First-principles data

## gaseous SrMe2, name: dimethylstrontium
ωB97M-V//ωB97X-D3(BJ) results
Sr 5s character of the added electron's orbital in the geometry-optimised anion: 57 %
C 2p character of the added electron's orbital in the geometry-optimised anion: 6 %
added-electron orbital character not attributable to occupied free-atom shells (geometry-optimized anion): 35 %
RMS radius of the excess-electron orbital in the relaxed anion: 3.5 Å

## gaseous SrCl, name: strontium monochloride
ωB97M-V//ωB97X-D3(BJ) results
Sr 5s character of the added electron's orbital in the geometry-optimised anion: 87 %
added-electron orbital character not attributable to occupied free-atom shells (geometry-optimized anion): 10 %
RMS radius of the excess-electron orbital in the relaxed anion: 3.0 Å